Formula, Case, Functional, Remark, Result
S diffusion along the coincidence interface of Cu(111) with N-terminated wurtzite AlN(000-1), "matched at 13:9 surface cells, rotated by 13.9°, AlN strained by -2.2% and -2.2%", RPBE, the same calculation in r2SCAN missed its lab check; an idealized interface; the cell's two interfaces act on each other across the thin layer, energy of the substitutional S above the most stable state of S there 0.13 eV; energy of the pair of substitutional S and a vacancy on Cu sites above the most stable state of S there 0.00 eV; energy of the S interstitial or interstitialcy above the most stable state of S there 0.02 eV
S diffusion in bulk bcc Mo, -, DFT (PBEsol), the same calculation in r2SCAN missed its lab check, energy of the substitutional S above the most stable state of S there 0.00 eV; energy of the S interstitial or interstitialcy above the most stable state of S there 2.84 eV